{"compound": "Y2HgO4", "space_group": "C2/m", "method": "r²SCAN+SOC", "r2SCAN band gap with spin-orbit coupling [eV]": 2.77}
{"compound": "K2AgClF6", "space_group": "P-1", "method": "DFT-r2SCAN", "energy spacing of the two uppermost valence bands [eV]": 0.06}
{"compound": "Mg3HfPd12", "space_group": "P4/mmm", "method": "DFT-r2SCAN", "ħω_p (intraband, unscreened) [eV]": 4.32, "smallest principal Drude plasma energy ħω_p [eV]": 3.73, "percentage of solar radiation absorbed by an opaque slab [%]": 38, "T_lum (film thickness 10 nm) [%]": 19, "hyperbolic spectral bandwidth Δ(ħω) [eV]": 0.00, "average interband dielectric loss factor ε″ over the 800–2500 nm band": 34}
{"compound": "La2Pd4Sn3Bi", "space_group": "P-4m2", "method": "DFT-r2SCAN", "density ρ [g/cm³]": 9.01}
{"compound": "La2Ni4GaSb3", "space_group": "P-4m2", "method": "DFT-r2SCAN", "density ρ [g/cm³]": 8.13}
{"compound": "TiNb6Mo", "space_group": "Cmmm", "method": "DFT-r2SCAN", "⟨q_Bader⟩(Ti) [e]": 0.95, "⟨q_Bader⟩(Nb) [e]": -0.01, "⟨q_Bader⟩(Mo) [e]": -0.87}
{"compound": "MgMnPt6", "space_group": "P4/mmm", "method": "DFT-r2SCAN", "ħω_p (intraband, unscreened) [eV]": 5.83, "smallest principal Drude plasma energy ħω_p [eV]": 5.71, "lowest-energy plasmon [eV]": 21.35, "−Re(ε)/Im(ε) at a wavelength of 633 nm": 0.23, "percentage of solar radiation absorbed by an opaque slab [%]": 32, "T_lum (film thickness 10 nm) [%]": 17}
{"compound": "BiGa2CrO6", "space_group": "C2/c", "method": "r²SCAN+U", "Néel temperature [K]": 6.4, "mean-field transition temperature TMF [K]": 9.1, "θCW [K]": -0.86, "width of the magnon spectrum [meV]": 2.3, "largest spin-wave velocity [km s⁻¹]": 0.70, "velocity of the slowest spin waves [km s⁻¹]": 0.35}
{"compound": "Tl5PSe4Cl2", "space_group": "Amm2", "method": "r²SCAN+rVV10", "thallium 6s occupation number per atom": 1.9, "occupied Tl 6s band centre relative to the VBM [eV]": -4.41, "thallium 6p occupation number per atom": 0.9, "phosphorus 3p occupation number per atom": 3.0, "selenium 4p occupation number per atom": 4.4, "occupied Se 4p band centre relative to the VBM [eV]": -2.25}
{"compound": "Ru5Ga4Ge", "space_group": "P4/mmm", "method": "DFT-r2SCAN", "reflectance at 450 nm [%]": 46, "reflectance at 550 nm [%]": 36, "reflectance at 633 nm [%]": 28, "reflectance at 650 nm [%]": 30}
{"compound": "Zr2Pt4AlSi3", "space_group": "P-4m2", "method": "DFT-r2SCAN", "DOS(EF) [per eV per atom]": 0.26}
{"compound": "In2Ga4O9", "space_group": "P-3c1", "method": "DFT-r2SCAN", "electric field gradient Vzz at In [×10²¹ V/m²]": 6.99, "η of the EFG at In": 0.00, "absolute value of eQV_zz/h at the indium nucleus [MHz]": 131, "highest nuclear quadrupole resonance frequency of indium [MHz]": 21.8}